DFT-r2SCAN gives PdPtAgIn (space group F-43m) (remark: elastically unstable) a second-order elastic constant C11 of 136 GPa, a second-order elastic constant C12 of 164 GPa and a second-order elastic constant C44 of 76.4 GPa. DFT-r2SCAN predicts that NH₄AlBP₂O₈(OH) (space group P2₁/c) has a second-order elastic constant C46 of 21.9 GPa. r2SCAN+U gives Ni₃OF₅ (space group Pmn2₁) a second-order elastic constant C44 of 101 GPa, a second-order elastic constant C55 of 47.8 GPa and a second-order elastic constant C66 of 47.9 GPa. DFT-r2SCAN gives Ca₅MgAu₆ (space group Immm) a second-order elastic constant C11 of 88.9 GPa, a second-order elastic constant C12 of 39.9 GPa, a second-order elastic constant C13 of 40.8 GPa, a second-order elastic constant C22 of 79.4 GPa, a second-order elastic constant C23 of 54.5 GPa and a second-order elastic constant C33 of 85.7 GPa. DFT-r2SCAN gives NaPbB₅O₉ (space group P2₁/c) a second-order elastic constant C11 of 183 GPa, a second-order elastic constant C12 of 18.1 GPa, a second-order elastic constant C13 of 14.7 GPa, a second-order elastic constant C22 of 41.7 GPa, a second-order elastic constant C23 of 18.6 GPa and a second-order elastic constant C33 of 48.2 GPa. DFT-r2SCAN predicts that EuDyCuS₃ (space group Pnma) has a second-order elastic constant C11 of 117 GPa, a second-order elastic constant C12 of 27.2 GPa, a second-order elastic constant C13 of 36.4 GPa, a second-order elastic constant C22 of 146 GPa, a second-order elastic constant C23 of 38.9 GPa and a second-order elastic constant C33 of 90.9 GPa. DFT-r2SCAN predicts that KSrScSi2O7 (space group P21/c) has a second-order elastic constant C44 of 37.2 GPa, a second-order elastic constant C55 of 41.7 GPa, a second-order elastic constant C66 of 62.0 GPa, a second-order elastic constant C15 of -0.5 GPa, a second-order elastic constant C25 of -17.7 GPa and a second-order elastic constant C35 of -1.1 GPa. DFT-r2SCAN gives Ag4GaAl8 (space group Pm) a second-order elastic constant C11 of 124 GPa, a second-order elastic constant C12 of 66.8 GPa, a second-order elastic constant C13 of 65.5 GPa, a second-order elastic constant C22 of 146 GPa, a second-order elastic constant C23 of 68.0 GPa and a second-order elastic constant C33 of 98.1 GPa. DFT-r2SCAN predicts that Ag2MgCr2O8 (space group Amm2) has a second-order elastic constant C44 of 9.7 GPa, a second-order elastic constant C55 of 10.9 GPa and a second-order elastic constant C66 of 9.4 GPa. DFT-r2SCAN gives Ba₂Y₂CuPtO₈ (space group Pnma) a second-order elastic constant C44 of 64.4 GPa, a second-order elastic constant C55 of 68.3 GPa and a second-order elastic constant C66 of 58.8 GPa. DFT-r2SCAN predicts that La2In3Al2 (space group C2/m) has a second-order elastic constant C46 of -11.3 GPa. DFT-r2SCAN predicts that CaYGe₂ (space group Amm2) has a second-order elastic constant C44 of 43.3 GPa, a second-order elastic constant C55 of 37.4 GPa and a second-order elastic constant C66 of 68.5 GPa. DFT-r2SCAN predicts that AuSc₅Se₄ (space group I4/m) has a second-order elastic constant C16 of -18.4 GPa. DFT-r2SCAN predicts that LaInS₃ (space group P2₁/m) has a second-order elastic constant C44 of 37.4 GPa, a second-order elastic constant C55 of 31.6 GPa, a second-order elastic constant C66 of 25.2 GPa, a second-order elastic constant C15 of 6.9 GPa, a second-order elastic constant C25 of 6.1 GPa and a second-order elastic constant C35 of -1.7 GPa. DFT-r2SCAN predicts that La₂Pt₂Ga (space group Cmmm) has a second-order elastic constant C11 of 94.3 GPa, a second-order elastic constant C12 of 74.7 GPa, a second-order elastic constant C13 of 64.3 GPa, a second-order elastic constant C22 of 132 GPa, a second-order elastic constant C23 of 55.4 GPa and a second-order elastic constant C33 of 113 GPa. DFT-r2SCAN predicts that NaMg₃(HAsO₄)₂(AsO₄) (space group C2/c) has a second-order elastic constant C46 of 7.1 GPa. DFT-r2SCAN gives AgPtF6 (space group P-1) a second-order elastic constant C45 of -1.9 GPa, a second-order elastic constant C46 of 5.8 GPa and a second-order elastic constant C56 of 6.5 GPa. r2SCAN+rVV10 gives C₄H₉NaO₇ (space group P-1) a second-order elastic constant C11 of 37.0 GPa, a second-order elastic constant C12 of 11.0 GPa, a second-order elastic constant C13 of 27.0 GPa, a second-order elastic constant C22 of 27.7 GPa, a second-order elastic constant C23 of 15.8 GPa and a second-order elastic constant C33 of 74.4 GPa. DFT-r2SCAN predicts that CaCuGe₂O₆ (space group P2₁/c) has a second-order elastic constant C46 of -7.4 GPa. DFT-r2SCAN gives Ca₂Zn₃Ga (space group Cm) a second-order elastic constant C44 of 35.2 GPa, a second-order elastic constant C55 of 33.0 GPa, a second-order elastic constant C66 of 36.9 GPa, a second-order elastic constant C15 of -3.0 GPa, a second-order elastic constant C25 of 13.5 GPa and a second-order elastic constant C35 of -2.0 GPa. r2SCAN+U gives NiAu₂ScO₆ (space group C2/c) a second-order elastic constant C46 of 28.1 GPa. DFT-r2SCAN predicts that Ca₃Al₄Si₂ (space group C2/m) has a second-order elastic constant C46 of -8.1 GPa. DFT-r2SCAN predicts that RuPd₂Pt₈ (space group C2/m) has a second-order elastic constant C44 of 102 GPa, a second-order elastic constant C55 of 58.2 GPa, a second-order elastic constant C66 of 99.1 GPa, a second-order elastic constant C15 of -13.7 GPa, a second-order elastic constant C25 of -2.7 GPa and a second-order elastic constant C35 of 11.8 GPa. DFT-r2SCAN predicts that Sr₃Te₄O₁₁ (space group P-1) has a second-order elastic constant C44 of 19.3 GPa, a second-order elastic constant C55 of 22.3 GPa, a second-order elastic constant C66 of 27.0 GPa, a second-order elastic constant C14 of 2.7 GPa, a second-order elastic constant C15 of 7.7 GPa and a second-order elastic constant C16 of -8.4 GPa. DFT-r2SCAN gives Th₂Zn₁₇ (space group R-3m) a second-order elastic constant C11 of 193 GPa, a second-order elastic constant C12 of 61.9 GPa, a second-order elastic constant C13 of 51.3 GPa, a second-order elastic constant C33 of 201 GPa, a second-order elastic constant C44 of 65.3 GPa and a second-order elastic constant C14 of -0.9 GPa. DFT-r2SCAN predicts that Ti4VB6 (space group Cmmm) has a second-order elastic constant C44 of 209 GPa, a second-order elastic constant C55 of 242 GPa and a second-order elastic constant C66 of 219 GPa. DFT-r2SCAN predicts that YPd₂O₄ (space group I4₁/a) has a second-order elastic constant C11 of 245 GPa, a second-order elastic constant C12 of 131 GPa, a second-order elastic constant C13 of 126 GPa, a second-order elastic constant C33 of 340 GPa, a second-order elastic constant C44 of 68.6 GPa and a second-order elastic constant C66 of 72.6 GPa. DFT-r2SCAN gives RhPtAl₂ (space group I4/mmm) a second-order elastic constant C11 of 322 GPa, a second-order elastic constant C12 of 151 GPa, a second-order elastic constant C13 of 173 GPa, a second-order elastic constant C33 of 269 GPa, a second-order elastic constant C44 of 106 GPa and a second-order elastic constant C66 of 156 GPa. DFT-r2SCAN gives In2MoO6 (space group P42/mnm) a second-order elastic constant C11 of 229 GPa, a second-order elastic constant C12 of 172 GPa, a second-order elastic constant C13 of 136 GPa, a second-order elastic constant C33 of 378 GPa, a second-order elastic constant C44 of 68.3 GPa and a second-order elastic constant C66 of 163 GPa. DFT-r2SCAN gives CaMnRuGe2 (space group I-4m2) a second-order elastic constant C11 of 153 GPa, a second-order elastic constant C12 of 73.3 GPa, a second-order elastic constant C13 of 65.1 GPa, a second-order elastic constant C33 of 152 GPa, a second-order elastic constant C44 of 62.4 GPa and a second-order elastic constant C66 of 65.3 GPa. DFT-r2SCAN predicts that Sc₂Mg₃Cu₂ (space group Cmmm) (remark: elastically unstable) has a second-order elastic constant C11 of 87.1 GPa, a second-order elastic constant C12 of 52.8 GPa, a second-order elastic constant C13 of 53.3 GPa, a second-order elastic constant C22 of 97.9 GPa, a second-order elastic constant C23 of 18.2 GPa and a second-order elastic constant C33 of 78.9 GPa. r2SCAN+rVV10 predicts that Hg3ZrS2Cl6 (space group P21/c) has a second-order elastic constant C44 of 12.1 GPa, a second-order elastic constant C55 of 12.3 GPa, a second-order elastic constant C66 of 15.4 GPa, a second-order elastic constant C15 of -4.3 GPa, a second-order elastic constant C25 of -8.3 GPa and a second-order elastic constant C35 of 2.1 GPa.